Calculated properties

Within DFT-PBE, AlAs ((001) plane strained biaxially by -1%) is found to have a m<sub>h</sub>* (harmonic average over directions) of 0.229 mₑ, a strain energy E<sub>s</sub> of 1.640 meV per atom and an average in-plane stress (tensile positive) of -1.101 GPa. Within PBE+D3(BJ), TiMoSSe3 in P3m1 (-3% biaxial strain in the (0001) plane) is found to have a density of states within about 0.4 eV of the Fermi energy of 0.342 states/eV per atom, a strain energy E<sub>s</sub> of 22.90 meV per atom and an average in-plane stress (tensile positive) of -6.049 GPa.